Formula, Symmetry, Case, Theory, Remark, Result
TiSiO4, I41/a, +4.5% uniaxial strain along [110], MACE-MPA-0 (machine-learned potential), -, energy relative to the unstrained structure 14.37 meV/atom; uniaxial stress σ (positive in tension) 10.89 GPa
triclinic HfZr2CrC4, "P-1, #2", P-1 order, MACE-MPA-0 (machine-learned potential), -, G_H 138.3 GPa; Young's modulus (Voigt–Reuss–Hill average) 339.1 GPa; highest Γ-point phonon frequency of the simulation cell 686.8 cm⁻¹; energy relative to the C2/m ordering 2.648 meV/atom; Hill-averaged Poisson ratio 0.227; longitudinal acoustic velocity (polycrystalline average) 6.963 km/s
tetragonal C4H8I4Sn, "P-421c, #114", at 3 GPa, CHGNet 0.3.0+D3(BJ) (machine-learned potential), without LO-TO splitting, highest Γ-point phonon frequency 3039 cm⁻¹
SbS2, C2/m, -, r²SCAN+D3(BJ), -, cell parameter a 15.28 angstrom; cell length b 3.902 angstrom; length of lattice vector c 11.56 angstrom; ρ 4.329 g cm⁻³; avg. NN distance r_NN 2.332 angstrom; β angle of the conventional unit cell 124.1 deg
orthorhombic MnZn3Te2Se2, "Cmm2, #35", on the lattice of MnNi3Te2Se2, PBEsol, -, G_H 34.44 GPa; Young's modulus (Voigt–Reuss–Hill average) 90.84 GPa; maximum site-projected spin moment 3.853 μ_B; Hill-averaged Poisson ratio 0.319; longitudinal acoustic velocity (polycrystalline average) 4.324 km/s; transverse sound velocity v_t of the polycrystalline aggregate 2.230 km/s
orthorhombic Ta6CrOsRu4, "Immm, #71", at 6 GPa, PET-OMAD-S (machine-learned potential), -, volume 15.0 Å³/atom
orthorhombic Zr2TiCo2Si3, "Cmc21, #36", -, PET-MAD-S 1.6 (machine-learned potential), -, volume 14.8 Å³/atom
triclinic C2H8Cl2N4O2Zn, "P-1, #2", -, mBJ, doubtful, hole effective mass (harmonic mean over directions) 7.620 m0
trigonal MgPb3Sn2Te6, "P3m1, #156", -, HSE06, -, volume 32.3 Å³/atom
MgZn5Se4Te2, P31m, -, PBEsol, -, volume 24.9 Å³/atom
trigonal ordered Mg2Sn0.5Si0.5O4, "P3m1, #156", -2% uniaxial strain along [1-100], rigid-ion Morse (force field), doubtful: this method may have relaxed the cell to another structure than the given one, energy relative to the unstrained structure -40.75 meV/atom; uniaxial stress σ (positive in tension) 2.185 GPa
Sm2BiO2, I4/mmm, -, PBEsol+SOC, -, density of states N(E) averaged over approximately E_F ± 0.2 eV 3.274 states/eV per atom; maximum site-projected spin moment 5.106 μ_B; maximum absolute site-resolved orbital moment m_orb 2.131 μ_B
LaNbP2, R-3m, on the lattice of LaHfP2, PBEsol, -, density of states N(E) averaged over approximately E_F ± 0.2 eV 0.419 states/eV per atom; avg. Fermi velocity v_F 3.711 10⁵ m/s; G_H 58.80 GPa; Young's modulus (Voigt–Reuss–Hill average) 146.0 GPa; stiffness matrix element C11 163.0 GPa; stiffness matrix element C12 46.04 GPa
monoclinic PtNiCu3Al5, "Cm, #8", -, r2SCAN, -, ρ 6.951 g cm⁻³; avg. NN distance r_NN 2.445 angstrom; cell parameter a 12.05 angstrom; cell length b 4.045 angstrom; length of lattice vector c 6.744 angstrom; β angle of the conventional unit cell 122.6 deg
CoSn4, Ccce, -, PBEsol+DMFT, -, maximum dynamically screened moment of a d shell in the paramagnetic state 0.090 μ_B; highest instantaneous on-site magnetic moment of the d electrons 1.353 μ_B; ratio of the quasiparticle effective mass to the band mass 1.141
trigonal NbZr2SiC4, "P3m1, #156", on the lattice of NbTi2SiC4, r2SCAN, -, density of states N(E) averaged over approximately E_F ± 0.2 eV 0.311 states/eV per atom
tetragonal KMnAs, "P4/nmm, #129", -, LDA, not the ground state, net magnetization 0.58 μB/atom
trigonal Li2ReCl6, "P-31m, #162", -, r2SCAN, not the ground state; doubtful, hole effective mass (harmonic mean over directions) 3.310 m0
monoclinic ordered Zr0.25Ti0.75O2, "Pm, #6", -2.4% uniaxial strain along [010], HSE06, -, calculated minimum direct energy gap 4.369 eV
tetragonal carbon dioxide, "P42/mnm, #136", -, MACE-MPA-0+D3(BJ) (machine-learned potential), doubtful: it relaxed to a cell whose proportions differ from the given one's by over 8%, heat of formation -1.51 eV per atom
Mn2Fe5Pt, Imm2, -, r2SCAN, not the ground state, density of states N(E) averaged over approximately E_F ± 0.2 eV 0.725 states/eV per atom; spin polarization P close to the Fermi level -60.26 %; maximum site-projected spin moment 3.602 μ_B
tetragonal ordered W0.75Mo0.25O3, "I4mm, #107", -1% biaxial strain in the (110) plane, r2SCAN, doubtful, electron effective mass m* 0.27 m0
monoclinic KRuO3, "P21/c, #14", +0.5% biaxial strain in the (001) plane, r2SCAN, -, volume 19.4 Å³/atom
tetragonal Ti3Fe2Ag, "P4/mmm, #123", -, PET-OMat-S (machine-learned potential), -, heat of formation -0.25 eV per atom
rhombohedral CrBiTe2, "R-3m, #166", -, r2SCAN, -, heat of formation -0.25 eV per atom
tetragonal SrCaCoMoO6, "P4/n, #85", -, SevenNet-l3i5 (machine-learned potential), -, volume 12.4 Å³/atom
orthorhombic Cd3STe2, "Imm2, #44", -, vdW-DF2, -, volume 35.3 Å³/atom
triclinic C32H22CuN8O4S4, "P1, #1", at 4 GPa, PBEsol+DMFT, -, maximum dynamically screened moment of a d shell in the paramagnetic state 0.079 μ_B; highest instantaneous on-site magnetic moment of the d electrons 0.376 μ_B; ratio of the quasiparticle effective mass to the band mass 1.032
hexagonal NbFeAs, "P-62m, #189", -, PBEsol, not the ground state, bulk modulus B 230 GPa
cubic BaCuZn3, "Pm-3m, #221", -, MACE-MPA-0 (machine-learned potential), without LO-TO splitting, highest Γ-point phonon frequency 235 cm⁻¹
TiCu2, Cmcm, -0.75% uniaxial strain along [001], EAM (force field), doubtful: it relaxed to a cell whose proportions differ from the given one's by over 8%, volume 13.9 Å³/atom
PbZrO3, P4mm, -, rSCAN, -, hole effective mass (harmonic mean over directions) 0.599 m0